r²SCAN predicts that Nb8C in I4/mmm, #139 has an E_f of -0.10 eV atom⁻¹.